Calculated properties

Q: What does r²SCAN ΔSCF give for a Ga atom (with a share of the trapped electrons; neighbours O at 1.94, 1.96 and 1.98 Å; nearest metal Ga at 2.87 Å; 1.65 Å from the defect) at an O vacancy (charge 0; the missing O was bonded to 3 Ga; nearest metals Ga at 1.6 Å, Ga at 1.7 Å, Ga at 2.1 Å, Zn at 2.8 Å and Ga at 3.0 Å) in non-crystalline Ga-Zn oxide of metal composition Ga:Zn = 5:1 (remark: not checked against measurements; a learned potential made the glass)?
A: The EB(Ga 2p) − ⟨EB(Ga 2p, defect-free film)⟩ is -0.78 eV.